Simulation summary

According to DFT (PBEsol), Th diffusion along the symmetrical [1-10] tilt boundary (Σ = 3, (112) boundary plane) in face-centred cubic Ir (remark: the same calculation in r2SCAN missed its lab check) has an energy of substitutional Th relative to the lowest-energy Th configuration there of 0.09 eV and an E(Th_Ir + V_Ir pair) − E(most stable Th state there) of 0.00 eV.